First-principles data

| Formula | System | Method | Remark | Segregation energy from the film's middle (negative if favorable) [eV per Sn] |
|---|---|---|---|---|
| freestanding (101)-oriented tetragonal ZrO2 (P42/nmc) thin film with a thickness of 6 cation layers | Miller indices on a 3.6 × 3.6 × 5.2 Å lattice, bare, 1 Sn dopant(s) on Zr sites per 45 Å², dopants in the first cation plane | r2SCAN on r2SCAN+rVV10 geometries | the same calculation in r2SCAN+rVV10 missed its lab check | -0.092 |